Computed values

orthorhombic intermetallic Eu2MgZnAl6 in C222 was studied in DFT-PBEsol, where its lattice constant a equals 6.036 Å, its lattice constant b equals 11.36 Å, its lattice constant c equals 6.050 Å, its density equals 4.449 g/cm³, its mean distance to the nearest neighbour equals 2.718 Å and its shortest distance from Zn to its first shell of neighbours equals 2.583 Å.
Within DFT (r2SCAN), cubic KCaTa2O6 (potassium calcium tantalum oxide) in Fm-3m is found to have a formation energy of -3.04 eV/atom.
Within DFT (r2SCAN), Sn7Si2C3 in Cm is found to have a calculated band gap of 0.00 eV.
Within TASK, triclinic Br6PdS2 in P-1 (at 8 GPa) is found to have a calculated smallest direct gap of 0.976 eV.